TaVO5 in P21/m, (010) surface, 5.6 Å film | HSE06 hybrid DFT | valence band maximum below the vacuum level: 7.97 eV
BeFeNi2 in P4/mmm, (110) surface, 3.6 Å film | DFT (PBE) | surface energy σ: 2.35 J/m²
TaMoCN in P-6m2 | PET-MAD-S 1.6 (machine-learned potential) | atomic volume: 10.8 Å3/atom
InAl3Ga2N6 in No. 8, Pb dopant on an In site (Pb_In), 1 in 4 | optB88-vdW (remark: doubtful: the moment doesn't fit the electron count, so bands are partly filled on this k-mesh) | net magnetic moment of the simulation cell (spin only): 0.889 μ_B | largest single-site spin moment (m_max): 0.152 μ_B
VNbO4 in No. 65 | MACE-MPA-0 (machine-learned potential) | atomic volume: 11.6 Å3/atom
ilmenite-type zinc metagermanate in No. 148, (11-20)-oriented surface, 7.5 Å film | vdW-DF | CBM depth below vacuum: 5.06 eV
SiC in R3m, neutral Si-on-C antisite, under +2% of biaxial strain in the (111) plane, 54-atom cell | DFT (PBEsol) | average outward breathing displacement of the defect's nearest neighbours: 0.255 Å | largest host-atom relaxation distance: 0.270 Å
alpha-titanium in No. 194 | r2SCAN meta-GGA | N(E) within ~0.4 eV of EF: 1.077 states/eV per atom
B2Al3P4As in No. 160, Ge dopant on a P site (Ge_P) (site 2 of 4), 1 in 16 | DFT (PBEsol) (remark: doubtful) | substitution energy E_sub: 0.62 eV
WSTe in No. 187, I dopant on a Te site (I_Te), 1 in 8 | PBE+D3(BJ) (remark: doubtful) | substitution energy E_sub: 0.64 eV
NbWSi4 in No. 12, (1 0 0)-oriented surface, 8.0 Å film | DFT-LDA | calculated band gap Eg: 0.00 eV
ordered Al1.5In0.5GaTe2S2 in No. 6 | DFT (PBE) (remark: doubtful: the cell and its end members may not have kept one structure) | mixing enthalpy with respect to Pm In2GaTe2S2 and Pm Al2GaTe2S2: 3.478 meV/atom
Al2PAs in Cm, Zn substituting for Al (next to 1 As and 3 P), under -3.6% of biaxial strain in the (11-20) plane ({110} on the underlying cubic axes), 1 in 18 | DFT (PBEsol) | a-axis lattice constant: 6.581 Å | b-axis lattice constant: 4.053 Å | lattice parameter c: 6.583 Å | average of the 4 shortest interatomic distances from the doping site: 2.360 Å | relative variation of the volume per atom: 0.124 %
GeSi2N4 in No. 11 | PET-OMat-S (machine-learned potential) | ΔEf: -0.80 eV/atom
ordered CdS0.6Se0.2Te0.2 in No. 160, (11-20)-oriented surface, 6.4 Å film | PBE+D3(BJ) | valence band maximum below the vacuum level: 5.50 eV
Sc2InN3 in No. 12, (1 0 0)-oriented surface, 9.6 Å film | DFT (PBEsol) | CBM depth below vacuum: 3.86 eV
cubic cadmium sulfide in No. 216, (1 1 0)-oriented surface, 14.6 Å film | DFT-LDA | calculated lowest direct band-gap energy E_dir: 1.233 eV [experiment: bulk CdS (cubic, F-43m): band gap 2.5 eV (298 K)]
ordered InP0.25As0.75 in No. 38 | PW91 | ΔEf: -0.25 eV/atom
InGa2As3 in No. 8, Te dopant on an As site (Te_As) (next to 4 Ga), under +0.8% of biaxial strain in the (10-10) plane ({211} on the underlying cubic axes), 1 in 12 | PBEsol+D3(BJ) (remark: doubtful: it includes the strain energy of another functional's geometry) | substitution energy E_sub: 0.42 eV
Si2GeC in P63mc | GFN1-xTB (tight binding) | N(E) within ~0.4 eV of EF: 0.078 states/eV per atom | mixing enthalpy with respect to P63mc SiC and P63mc SiGe: 272.0 meV/atom
Cu2MnSn in No. 63, (0 0 1)-oriented surface, 8.6 Å film | DFT (PBEsol) | net spin moment: 0.93 Bohr magnetons per atom
willemite-II silicon nitride, neutral N interstitial (N_i), 28-atom cell | HSE06 hybrid DFT | calculated largest gap near EF: 2.005 eV | calculated energy of the lowest unoccupied state relative to the highest occupied state: 1.737 eV | net magnetic moment of the simulation cell (spin only): 1 μ_B | largest single-site spin moment (m_max): 0.382 μ_B [experiment: undoped Si3N4 (amorphous): band gap 4.8 eV (photoelectron spectroscopy)]
La5Sn3 in No. 193, Ga dopant on a Sn site (Ga_Sn), 8.33% Ga | r2SCAN meta-GGA | a-axis lattice constant: 9.479 Å | lattice parameter c: 7.098 Å | average of the 11 shortest interatomic distances from the doping site: 3.540 Å | relative variation of the volume per atom: -0.586 %
TaMnGe4 in C2/m, (100) surface, 16.5 Å film | DFT (PBEsol) | work function Φ: 4.57 eV
SnSi3C4 in P3m1, (11-20) surface, 4.8 Å film | DFT (PBE) | average distance from each atom to its closest neighbor: 1.863 Å | film thickness (nucleus to nucleus): 3.807 Å | min. internuclear distance: 1.771 Å
calcium hexaboride (CaB6) in No. 221, (1 1 0)-oriented surface, 8.8 Å film | DFT-LDA | work function Φ: 5.37 eV [experiment: CaB6 (Pm-3m): work function 2.86 eV (thermionic emitter)]
copper gallium diselenide (CuGaSe2) in No. 115 | DFT-LDA (remark: doubtful) | VRH shear modulus G: 31.66 GPa | Young's modulus (Voigt–Reuss–Hill average): 83.46 GPa | single-crystal elastic constant C11: 124.1 GPa | single-crystal elastic constant C12: 40.63 GPa | single-crystal elastic constant C13: 63.51 GPa | single-crystal elastic constant C33: 105.0 GPa
Ga4AlAs2P2Sb in Cm | HSE06 hybrid DFT | calculated band gap Eg: 1.50 eV
ZnSiAsSb in No. 160 | DFT (PBEsol) | a-axis lattice constant: 4.099 Å | lattice parameter c: 20.04 Å
magnesium oxide (MgO), As dopant on an O site (As_O), 1 in 27 | DFT (PBE) | substitution energy E_sub: 10.51 eV
Fe2GeSi in P21, (100) surface, 13.7 Å film | r2SCAN meta-GGA | net spin moment: 0.87 Bohr magnetons per atom
magnesite (magnesium carbonate), neutral O-site vacancy (V_O), 30-atom cell, from the pure elements | MACE-MPA-0 (machine-learned potential) | formation energy E_f: 5.86 eV